Within rev-vdW-DF2, a 2-atom Pt cluster on β-Si3N4(10-10) with 4.5 NH2 and 4.5 NH per nm² (lowest form found, unreacted with the surface) (remark: the same calculation in r2SCAN+rVV10 missed its lab check; may include a change of the surface itself; a lower flat form between the capping groups may have been missed; the program warned about an electronic state) is found to have a per-atom atomization energy of the supported cluster, to free atoms and the bare surface of 3.33 eV.